Computed values

compound & space group & case & method & remark & net magnetic moment μ [μB/atom] \\
\hline
K2NiF4-type Sr₂RuO₄ & - & - & PW91 & - & 0.04 \\
Rb2MnF6 & Fm-3m & +1.6% biaxial strain in the (111) plane, other dimensions held & optB88-vdW+U & - & 0.33 \\
Zn2Cr2Nb2O9 & P1 & - & PBE+U & - & 0.53 \\
Co2PdNi2 & R-3m & at 10 GPa & PBE & - & 0.99 \\
Mo₆CoAg & Pm-3 & +1.6% (001) biaxial strain & LDA & - & 0.07 \\
Sb2RuAlO6 & C2/m & - & LDA & - & 0.00 \\
Cr₃PbP & P-42₁m & - & PBEsol & doubtful & 0.19 \\
La2FeScO6 & R-3 & +1.5% uniaxial strain along [0001] & WC & - & 0.49 \\